| crystal | symmetry | case | functional | remark | hole conductivity effective mass (directional harmonic mean) [m₀] |
|---|---|---|---|---|---|
| SrCdNBr | R-3m | - | DFT-PBEsol | doubtful | 0.615 |
| LuWN3 | Ama2 | - | DFT-r2SCAN | doubtful | 0.809 |
| Ba5PbSr2Ta4O18 | P-6 | - | r2SCAN+rVV10 | - | 5.130 |
| YGaAl2N4 | P-42m | lattice fixed to that of InGaAl2N4 | DFT-PBEsol | - | 1.865 |